DFT results

According to transition-state theory on ωB97M-V//PBE0-D3(BJ), the gas-phase reaction ZnEt2 + NH3 → ZnEt(NH2) + C2H6 (remark: not checked against measurements; the barrier from the reactants' complex may be much higher) has a log10(k′/s⁻¹), with k′ the pseudo-first-order rate constant at 100 Pa co-reactant and 200 °C of -9.4, a log10(k′/s⁻¹), with k′ the pseudo-first-order rate constant at 100 Pa co-reactant and 300 °C of -7.3 and a log10(k′/s⁻¹), with k′ the pseudo-first-order rate constant at 100 Pa co-reactant and 400 °C of -5.8.